First-principles data

reaction Ta(CH3)3Cl2(g) + 2 SiH3N(CH3)2(g) → TaSi2(s) + 2 CH3NCH2(g) + 3/2 H2(g) + 3 CH4(g) + 2 HCl(g)
functional: rev-vdW-DF2
remark: this method missed its lab check, putting depositions too far uphill
reaction energy without zero-point or thermal corrections: 0.30 eV
free energy of reaction, ΔG<sub>r</sub>, at 200 °C and a partial pressure of 1 bar for each gas: -2.93 eV
free energy of reaction, ΔG<sub>r</sub>, at 300 °C and a partial pressure of 1 bar for each gas: -3.55 eV
free energy of reaction, ΔG<sub>r</sub>, at 400 °C and a partial pressure of 1 bar for each gas: -4.17 eV

wurtzite-structure GaN with 16.7% of its cation sites occupied by Sc, (0001) growth plane, +3% biaxial strain, one quasi-random Ga<sub>40</sub>Sc<sub>8</sub>N<sub>48</sub> simulation cell, free of domain walls
functional: r2SCAN+rVV10
remark: not checked against measurements
piezoelectric tensor element e33: 1.91 C/m²
piezoelectric tensor element e31: -0.27 C/m²
piezoelectric tensor element e15: -0.12 C/m²
clamped-film piezoelectric coefficient e<sub>31</sub>,f: -1.06 C/m²